- PtPdFe$_2$ [C2/m]: DFT-PBEsol crystal density 12.81 g/cm³, mean nearest-neighbour distance 2.644 Å, lattice parameter a 8.731 Å, b lattice parameter 2.681 Å, length of lattice vector c 4.650 Å, interaxial angle β in the conventional cell 100.2 °
- ordered GaP$_{0.5}$Sb$_{0.5}$ [R3m], -1.2% (11-20) biaxial strain: DFT-PBEsol calculated bandgap 0.00 eV